Computed values

GGA-PBE predicts that the (110) surface of FeNi3B2 (Fmm2) (3.6 Å film) has a surface energy of 2.20 J m⁻².

PET-OMat-S+D3(BJ) (machine-learned potential) predicts that a neutral Se vacancy (site 1 of 4) in ZrSnSe4 (P-3m1) (36-atom cell, from the pure elements) has a defect formation energy of 1.36 eV.

PBE+D3(BJ) gives HfPtS₂Te₂ (Pm) an a-axis length of 6.020 Å, a cell length b of 3.764 Å, a cell length c of 6.117 Å, a D_calc of 8.312 g/cc, an avg. NN distance rNN of 2.530 Å and a conventional-cell β of 92.85 deg.

r²SCAN predicts that HfTiSi2 (R-3m) (remark: doubtful) has a density of electronic states g(E) within roughly 0.2 eV on either side of the Fermi level of 0.156 states/eV per atom.

HSE06+D3(BJ) predicts that the point defect V_{P}× (site 2 of 3) in ordered InP₀.₆As₀.₄ (Cm) (periodic cell with 30 atoms) has a largest single-site spin moment (m_max) of 0.164 μB.

MACE-MPA-0 (machine-learned potential) predicts that InScGa₂O₆ (R3) has a compression modulus of 176 GPa.

r2SCAN+rVV10 predicts that CrB₄ (Immm) has a formation energy from the elements of -0.27 eV per atom.

GGA-PBE gives InGa₅As₂PSb₃ (Cm) a formation energy referenced to the Cm phases of InGa₅As₃Sb₃ and InGa₅P₃Sb₃ of 3.372 meV/atom.